DFT results

TiCo₂Al₂ (space group I4/mmm), at 6 GPa / PBEsol+DMFT / largest persistent d-electron local moment in the paramagnet: 0.528 μB / largest instantaneous d-shell magnetic moment: 1.659 μB / mass enhancement m*/m: 1.812
RhSbSe (space group P2₁3) / PBEsol+DMFT / largest persistent d-electron local moment in the paramagnet: 0.000 μB / largest instantaneous d-shell magnetic moment: 1.159 μB
β1-Ni₃Si / PBEsol+DMFT / largest persistent d-electron local moment in the paramagnet: 0.073 μB / largest instantaneous d-shell magnetic moment: 1.002 μB / mass enhancement m*/m: 1.477
Mg₄CoNiO₆ (space group C2/m) / PBEsol+DMFT / largest persistent d-electron local moment in the paramagnet: 2.870 μB / largest instantaneous d-shell magnetic moment: 2.891 μB
VSb₂ (space group I4/mcm), -1% biaxial strain in the (110) plane / PBEsol+DMFT / largest persistent d-electron local moment in the paramagnet: 0.445 μB / largest instantaneous d-shell magnetic moment: 1.928 μB / mass enhancement m*/m: 1.368
NbW₂S₄ (space group C2/m) / PBEsol+DMFT / largest persistent d-electron local moment in the paramagnet: 0.239 μB / largest instantaneous d-shell magnetic moment: 1.726 μB / mass enhancement m*/m: 1.105
Hf₂V (space group P4/nmm) / PBEsol+DMFT / largest persistent d-electron local moment in the paramagnet: 0.302 μB / largest instantaneous d-shell magnetic moment: 1.931 μB / mass enhancement m*/m: 1.131
NiIn₂ (space group Fm-3m) / PBEsol+DMFT / largest persistent d-electron local moment in the paramagnet: 0.031 μB / largest instantaneous d-shell magnetic moment: 0.943 μB / mass enhancement m*/m: 1.148
NbAuAl (space group I4mm) / PBEsol+DMFT / largest persistent d-electron local moment in the paramagnet: 0.118 μB / largest instantaneous d-shell magnetic moment: 1.743 μB / mass enhancement m*/m: 1.101
TaPd₃ (space group P6₃/mmc) / PBEsol+DMFT / largest persistent d-electron local moment in the paramagnet: 0.015 μB / largest instantaneous d-shell magnetic moment: 0.772 μB / mass enhancement m*/m: 1.014
C54-TiSi₂ / PBEsol+DMFT / largest persistent d-electron local moment in the paramagnet: 0.054 μB / largest instantaneous d-shell magnetic moment: 1.638 μB / mass enhancement m*/m: 1.095
Pt₂RhAl (space group P4/mmm) / PBEsol+DMFT / largest persistent d-electron local moment in the paramagnet: 0.082 μB / largest instantaneous d-shell magnetic moment: 1.209 μB / mass enhancement m*/m: 1.068
RbCrS₂ (space group R3m) / PBEsol+DMFT / largest persistent d-electron local moment in the paramagnet: 3.155 μB / largest instantaneous d-shell magnetic moment: 3.354 μB
WVS₃Se (space group P3m1), +0.5% biaxial strain in the (0001) plane / PBEsol+DMFT / largest persistent d-electron local moment in the paramagnet: 0.524 μB / largest instantaneous d-shell magnetic moment: 1.825 μB / mass enhancement m*/m: 1.506
MnGa₄ (space group Im-3m) / PBEsol+DMFT / largest persistent d-electron local moment in the paramagnet: 0.664 μB / largest instantaneous d-shell magnetic moment: 2.009 μB / mass enhancement m*/m: 1.695
TiAl (space group Pm-3m), on the lattice of FeAl / PBEsol+DMFT / largest persistent d-electron local moment in the paramagnet: 0.143 μB / largest instantaneous d-shell magnetic moment: 1.660 μB / mass enhancement m*/m: 1.163